We ran rigid-ion Morse (force field) on ilmenite-type ZnSnO$_3$ ((0001)-plane biaxial strain: -3%) and found that its energy relative to the unstrained structure is 23.36 meV per atom and its mean in-plane stress σ$_∥$ (positive = tensile) is -11.54 GPa.